Computed values

* atomic Cl on the Mo(100) surface, 1.3 Cl atoms/nm², most stable site: BEEF-vdW on rescaled rev-vdW-DF2 geometries (remark: the same calculation in rev-vdW-DF2 missed its lab check on pure metals) E_ads(Cl) with μ_Cl = E(HCl, g) − ½ E(H2, g), negative if exothermic -2.17 eV
* reaction MoHCp2* → MoCp2* + H* on Si-terminated hexagonal MoSi2(10-11): harmonic transition-state theory on RPBE//rev-vdW-DF2 (remark: the surface itself rearranges) log10 of the forward rate constant in s⁻¹ at 200 °C 10.2, log10 of the forward rate constant in s⁻¹ at 300 °C 10.7, log10 of the forward rate constant in s⁻¹ at 400 °C 11.1, log10 of the reverse reaction rate per site in s⁻¹ at unit coverages and 300 °C 4.5
* a-GaZnO (Ga:Zn = 1:1), Zn atom (bonded to 4 O; 3.95 Å from the defect) at interstitial H (charge -1; as H on metal; nearest metals Zn at 1.6 Å, Zn at 1.8 Å, Ga at 3.1 Å, Ga at 3.1 Å and Zn at 3.3 Å): r2SCAN (remark: such values missed their lab check; a learned potential made the glass; usually not the lowest form at this charge) ⁶⁷Zn quadrupole coupling C_Q (eQV_zz/h) 25.9 MHz, electric-field-gradient (EFG) asymmetry η 0.45
* hydroxylated MgO(111), with 13.1 bridging OH per nm², reaction O-H* + Si2Cl6 → O-Si(SiCl3)Cl2* + HCl (first ligand exchange; SiCl3 = trichlorosilyl), 0.91 nm² cell: transition-state theory on rev-vdW-DF2//r²SCAN+rVV10 (remark: r2SCAN+rVV10 missed its lab check on barriers) base-10 logarithm of the first-order rate constant in s⁻¹ from the initial state at 400 °C 8.7
* one adsorbed Ag atom on a (100)-oriented Cu substrate compressed by 1.5% along both in-plane directions: transition-state theory on PBEsol with r²SCAN+rVV10's prefactor (remark: not checked against measurements) adatom hop rate per path along the easy diffusion direction at 25 °C 150000 s⁻¹, adatom hop rate per path along the easy diffusion direction at 100 °C 4.1e+06 s⁻¹, adatom hop rate per path along the easy diffusion direction at 250 °C 1.8e+08 s⁻¹, adatom hop rate per path along the easy diffusion direction at 400 °C 1.5e+09 s⁻¹
* zinc blende Si0.5Ge0.5 [F-43m, No. 216], Si-site vacancy neighboring Sn at the Ge position, an ordered alloy, charge 0, spin 1, about C3v symmetry, nucleus: Sn with 3 Si at 2.69 to 2.70 Å, part of the defect, 3.12 Å from the atom with the most spin: DD-PBE0 on HSE06 geometries (remark: the ground state is unsure; probably depends on the cell's size) ∫(ρ↑ − ρ↓) dV over the atom's Voronoi cell 0.007 electrons
* aqueous-phase Si-N cleavage by HF + HCl in Si(NH2)F2-NHSiH3 (SiN cluster model), 3 further explicit waters, etchant at 1 mol/L, its parts already together, associative path: ωB97M-V/C-PCM//B3LYP-D4 (remark: this method missed its lab check; the change with temperature is unreliable; probably overstates the barrier, as another protonated group would leave first; ωB97M-V's Si-N barriers are far below those from measured etch rates) log₁₀(k_TST/s⁻¹) per bond (80 °C, [preassociated etchant] = 1 M) 3.2
* non-crystalline In–Ga–Zn oxide with [In]:[Ga]:[Zn] = 1:2:1, Ga atom (bonded to 5 O; 3.12 Å from the defect) at interstitial H (charge +1; as a hydroxyl; nearest metals Ga at 2.5 Å, In at 2.7 Å, In at 3.0 Å, Zn at 3.0 Å and Ga at 3.1 Å): LAK on r²SCAN geometries (remark: such values missed their lab check; a learned potential made the glass) gallium-71 quadrupolar coupling C_Q -11.1 MHz
* reaction Sc(Me-amd)Cp2* → Sc(cyclo[CCHCHCHCH])(Me-amd)(Cp)* + H* on Al/Sc-terminated Al3Sc(111) precovered with 3.4 C2H5 per nm², 2.03 nm² cell, Me-amd: N,N'-dimethylacetamidinate: r²SCAN+rVV10//rev-vdW-DF2 (remark: the same calculation in rev-vdW-DF2 missed its lab check on clean surfaces' barriers) activation energy from the adsorbed reactant 1.45 eV, apparent activation barrier, referenced to the gas-phase reactant 0.61 eV
* zircon (ZrSiO4), P at the Si position neighboring N at the O position, charge 0, Cs symmetry, local vibrational mode: the 2nd highest of 2, in a phonon gap: r2SCAN (remark: its lab check passed, but had no case like this; may lie within the host's longitudinal optical band) Δω_harm (¹⁴N → ¹⁵N at the defect N) -5.0 cm^-1
* quartz (SiO2) [P3221, No. 154], Na in an interstitial position neighboring Hf at the Si position, in its lowest form at each charge: DD-r²SCAN (remark: not checked against measurements) relaxation volume for q = +1, EF at the VBM 36.9 Å3, relaxation volume in charge state +1 with the Fermi level at the conduction band minimum 57.6 Å3, rate of change of the formation energy with equibiaxial tensile strain in (001), charge +1, Fermi level at the top of the valence band -162 meV/%, lowest slope of formation energy vs. tensile strain among defect orientations, uniaxial stress along [100], charge +1, Fermi level at the valence band maximum -114 meV/%, upper limit over orientations of the formation energy vs. tensile strain slope, uniaxial stress along [100], charge +1, Fermi energy at the valence band edge 16 meV/%
* clean InP(110) surface, O atom (in O3Ru; bonded to Ru, and to In of the surface) of reacted RuO4 (split into O3Ru (on In and P) and O (on In and P)), coverage 0.68 per nm²: PBEsol ΔSCF on r²SCAN+rVV10 geometries (remark: not checked against measurements; other products may be lower; less sure, as electrons probably drifted into a level that the hole pulls down) O 1s XPS chemical shift referenced to the O atom bonded to Ru in the free RuO4 molecule -4.12 eV
* reaction CoCp(CO)2* → Co(cyclo[CCHCHCHCH])(CO)2* + H* on Si-terminated CoSi2(111) precovered with 2.0 (Cp) per nm², 1.49 nm² cell: harmonic transition-state theory on RPBE//rev-vdW-DF2 (remark: the layer rearranges into a higher form than its reference, and a lower one may exist; the search may have missed a lower arrangement of the layer; may be too fast, as any rise to the separated fragments isn't counted; the reactant is unbound in this method, so this means little) log10 of the forward rate constant in s⁻¹ at 200 °C 2.5, log10 of the forward rate constant in s⁻¹ at 300 °C 4.3, log10 of the forward rate constant in s⁻¹ at 400 °C 5.5
* a-GaZnO (Ga:Zn = 2:1), Zn atom (with a share of the trapped electrons; neighbours O at 1.94, 2.12 and 2.13 Å; nearest metal Ga at 2.39 Å; 4.01 Å from the defect) at interstitial H (charge -1; as a hydroxyl; nearest metals Ga at 2.5 Å, Zn at 2.5 Å, Ga at 2.5 Å, Ga at 2.7 Å and Ga at 2.8 Å): r²SCAN ΔSCF (remark: not checked against measurements; a learned potential made the glass; metals trap two of the electrons; without the cell's charged background, about 0.2 eV higher per unit of positive charge) Zn 2p chemical shift in binding energy, referenced to the average of all Zn sites in the defect-free film 0.34 eV
* AlAs [F-43m, No. 216], under a constant hydrostatic tension of 2 GPa, in shear on (111) along [11-2], other stresses relaxed, stress and strain counted from the hydrostatic state: RPBE true stress in shear at 42% strain 5.97 GPa, true stress in shear at 45.5% strain 5.83 GPa
* conversion of the ring species cyclo[CH(O)CHCH2CH2CHCH]* to cyclo[CH(O)CHCHCH2CHCH]* with release of H* onto Ir(100): harmonic transition-state theory on RPBE//rev-vdW-DF2 log10 of the forward rate constant in s⁻¹ at 200 °C 8.5, log10 of the forward rate constant in s⁻¹ at 300 °C 9.2, log10 of the forward rate constant in s⁻¹ at 400 °C 9.7, log10 of the reverse reaction rate per site in s⁻¹ at unit coverages and 300 °C 4.7